Computed values

Calculations on a (10-10)-oriented slab of Ru (film thickness ~7 Å) with PW91 yield a work function Φ of 4.87 eV.
Calculations on MnCoSn2O6 (space group R3) with rSCAN (remark: not the ground state; doubtful) yield an electronic density of states near the Fermi level (within about 0.4 eV) of 0.053 states/eV per atom and an electron spin polarization in an energy window around EF of 54.91 %.
Calculations on the (110) surface of KF (space group Fm-3m) (9.4 Å film) with DFT-PBEsol yield an electron affinity χ of 0.87 eV.
Calculations on a 2D sheet of ordered Sn0.5Ge0.5Sb2Te4 (space group C2/m) (2 monolayers) with rev-vdW-DF2 yield an electron affinity χ of 4.45 eV.
With PBE+D3(BJ), we obtain for ZnSiCS (space group R3m) a wavenumber of the lowest-lying optical phonon at the Brillouin zone centre (negative if imaginary) of 114.4 cm^-1.
With DFT-r2SCAN, we obtain for the TiPdGe (10-10) surface (space group P-62m) (t_film = 18.9 Å) a surface energy of 1.71 J m-2.
Calculations on the (110) surface of L10 CoPt (space group P4/mmm) (7.5 Å film) with DFT-PBEsol yield an electronic density of states near the Fermi level (within about 0.2 eV) of 1.490 states/eV per atom, an electron spin polarization in an energy window around EF of -62.05 % and a maximum site-projected spin moment of 1.981 μ_B.
Calculations on the (11-20) surface of Mg3STe2 (space group P3m1) (8.7 Å film) with HSE06@PBE yield a calculated lowest direct band-gap energy E_dir of 3.236 eV.
Calculations on substitutional magnesium on the titanium site (site 3 of 3) in Ti3NiO6 (space group R3) (on 1 of 12 sublattice sites) with DFT (LDA) yield a total spin magnetic moment of the cell of 2 μ_B and a maximum site-projected spin moment of 0.928 μ_B.
Calculations on a 2D sheet of TaMoSe3S with DFT (LDA) (remark: doubtful) yield a work function Φ of 5.78 eV.
With PBE+D3(BJ), we obtain for BiSbN2F2 (space group C2/c) a bulk modulus B0 of 67 GPa.
Calculations on the sphalerite-type CdSe (1 1 0) surface (t_film = 12.9 Å) with RPBE yield an electron affinity χ of 4.28 eV. Experimentally, CdSe (hexagonal, P63mc) has an electron affinity of 4.95 eV.
With DFT-PBE, we obtain for CdCo2Sb2P6O24 (space group R-3) a heat of formation of -1.77 eV/atom.
Calculations on the B2 MgAu (1 1 0) surface (t_film = 16.1 Å) with PET-OMAD-S (machine-learned potential) yield a surface energy of 0.88 J m-2.
Calculations on the InN (11-20) surface (t_film = 3.5 Å) with DFT (LDA) yield an electron affinity χ of 4.70 eV. As measured, InN (P63mc) has an electron affinity of 5.8 eV.
With DFT-PBE, we obtain for substitutional iron on the molybdenum site in a sheet of MoS2 (25% Fe doping) an ionization energy of 5.20 eV.
With DFT-PBE, we obtain for the CdHgZnTe3 (0 1 0) surface (space group Imm2) (t_film = 4.6 Å) an average nearest-neighbor distance of 2.705 Å, a film thickness (nucleus to nucleus) of 2.816 Å and a smallest interatomic separation of 2.597 Å.
With DFT-PBEsol, we obtain for the WZ AlAs (11-20) surface (t_film = 6.0 Å) an ionization energy of 5.47 eV. When AlAs (F-43m) is measured, the ionisation energy is 6 eV.
With PBE+D3(BJ), we obtain for Sb substituting for Te in Cd2SeTe (space group R3m) (1 in 7) (remark: doubtful: it includes the strain energy of another functional's geometry) an energy of substitution of 1.56 eV.
Calculations on the (11-20) surface of Ca2SbCl (space group P3m1) (4.6 Å film) with DFT-PBEsol yield a calculated lowest direct band-gap energy E_dir of 1.533 eV.
With DFT (LDA), we obtain for substitutional chlorine on the oxygen site (site 2 of 2) in ordered Sn0.5Si0.5O2 (space group C222_1) (12.5% Cl doping) a total spin magnetic moment of the cell of 1 μ_B.
Calculations on the (010) surface of FeTeS (space group Pmn21) (19.4 Å film) with DFT-PBE (remark: doubtful) yield a surface energy of 1.10 J m-2.
With SevenNet-0 (machine-learned potential), we obtain for a neutral oxygen vacancy defect (site 1 of 2) in ordered Hf0.5Zr0.5SiO4 (space group I-4m2) (36-atom cell, μi = μi(pure element)) a formation energy of 6.07 eV.
With DFT-PBE, we obtain for neutral antisite gallium on the aluminum sublattice (site 2 of 3) in ordered Ga0.5Al1.5O3 (space group R3) (40-atom cell, μi = μi(pure element)) a formation energy of 3.11 eV.
Calculations on substitutional sulfur on the carbon site (site 2 of 2) in epsilon-Fe2N-type W2C (on 1 of 9 sublattice sites) with DFT-PBEsol yield an energy of substitution of 2.51 eV.
With DFT-HSE06, we obtain for the (11-20) surface of Al2PAs (space group R3m) (9.9 Å film) an ionization energy of 5.95 eV.
With DFT-r2SCAN, we obtain for ordered AgSbTe1.5Se0.5 (space group I4/mmm) a calculated density of 7.088 g/cm³, an average nearest-neighbor distance of 2.974 Å, a unit-cell edge length a of 5.974 Å, a c lattice constant of 12.09 Å, a mean nearest-neighbour (NN) distance of tellurium for a coordination number of 6 of 3.007 Å and a mean nearest-neighbour (NN) distance of selenium for a coordination number of 6 of 2.975 Å.
With r²SCAN+SOC, we obtain for SnCdSeTe (space group R3m) (remark: doubtful: it includes the strain energy of another functional's geometry) a heat of formation of -0.40 eV/atom.
With HSE06@PBE, we obtain for substitutional fluorine on the oxygen site (site 5 of 5) in Al2GeSiO7 (space group Cm) (14.3% F doping) a calculated largest energy gap near the Fermi level of 3.221 eV, a calculated gap between the highest occupied and lowest unoccupied levels of 1.632 eV and a total spin magnetic moment of the cell of 1 μ_B.
Calculations on the ordered PbSe0.8Te0.2 (1 0 0) surface (space group C2/m) (t_film = 6.3 Å) with HSE06@PBE yield a calculated band gap of 1.03 eV.
With DFT (LDA), we obtain for YCuAs2 (space group P4/nmm) an electronic density of states near the Fermi level (within about 0.2 eV) of 0.249 states/eV per atom.
Calculations on the Sn2PbSeTe2 (11-20) surface (space group P3m1) (t_film = 4.4 Å) with DFT-PBE yield an ionization energy of 4.47 eV.